With PBEsol ΔSCF on r2SCAN+rVV10 geometries, we obtain for a C atom (in C5H12CuSi; bonded to 2 H, C and Cu) of the adsorbed product of the step O-H* + Cu(hfac)(vtms) → O-Cu(vtms)* + Hhfac (vtms = vinyltrimethylsilane) on hydroxylated monoclinic HfO2(-111) surface (2.3 terminal OH/nm², 2.3 bridging OH/nm²) (coverage 0.76 per nm²) (remark: its lab check passed, but had no case like this; the product may have lower forms) a C 1s core ionization energy (relative to the vacuum level of the surface with no adsorbate, calibrated using one experimental peak) of 289.86 eV.
With r2SCAN ΔSCF on r2SCAN+rVV10 geometries, we obtain for a C atom (bonded to 2 F and C) of intact adsorbed hexafluorobutadiene on hydroxylated monoclinic ZrO2(-111), with 4.5 bridging OH per nm² (coverage 0.75 per nm²) (remark: its lab check passed, but had no case like this) a C 1s core ionization energy (relative to the vacuum level of the surface with no adsorbate, calibrated using one experimental peak) of 294.20 eV.
Calculations on a C atom (in CH3; bonded to 3 H, and to Cu of the surface) of reacted Hf(MeCp)2Me(OMe) (split into C13H17HfO (on O) and CH3 (on Cu)) on bare Cu2O (111) substrate (coverage 0.81 per nm²) with HSE06 ΔSCF on r2SCAN+rVV10 geometries (remark: its lab check passed, but had no case like this; another termination may be more stable; the surface is metastable, as it has a lower form; includes a rearrangement of the slab; other products may be lower) yield a C 1s core ionization energy (relative to the vacuum level of the surface with no adsorbate, calibrated using one experimental peak) of 287.89 eV.
Calculations on a C atom (bonded to H and 2 C, and to Ir of the surface; one of 3 alike) of intact adsorbed CpH on Ir(111), with a quarter layer of O in fcc hollows (2×2) (coverage 0.98 per nm²) with r2SCAN ΔSCF on r2SCAN+rVV10 geometries (remark: its lab check passed, but had no case like this; a bond of the surface opens) yield a binding energy of the C 1s photoemission line (zero at the Fermi level, calibrated using one measured line) of 283.76 eV.